Computed values

Task: estimate the DFT-r2SCAN result for an isolated sheet of PtTe2 (platinum ditelluride) (uniaxially strained by +0.75% along a shortest lattice vector).
Answer: conduction band minimum below the vacuum level 4.1 eV

Q: What does MACE-MPA-0 (machine-learned potential) give for Heusler Co2FeGe?
A: The average volume per atom is 12 Å3/atom.

Q: What does DFT-PBE give for Ru2Hf2AsP (P-6) (remark: doubtful: it includes the strain energy of another functional's geometry)?
A: The E_form is -0.9 eV atom⁻¹.

Task: estimate the PBE+D4 result for CdTe (cadmium(II) telluride).
Answer: E_form -0.4 eV atom⁻¹
Measurements on it find a formation enthalpy of -102.6 kJ/mol (298 K).

Task: estimate the GFN1-xTB (tight binding) result for ordered Ge0.625Si0.375 (Cm) (+3% biaxial (001) strain at constant perpendicular cell length).
Answer: E_strained − E_unstrained 20.29 meV per atom and mean in-plane stress (negative in compression) 4.194 GPa

Q: What does optB88-vdW give for Sn2TiSe6 (C2/m)?
A: The E_form is -0.5 eV atom⁻¹.

Q: What does DFT-r2SCAN give for HfSrSb2Se2 (P4mm)?
A: The softest optical mode frequency at q = 0 (negative if unstable) is -44.02 cm⁻¹.

Q: What does DFT-r2SCAN give for Ni6PtFe (P4/mmm)?
A: The net magnetization is 1.0 μB/atom.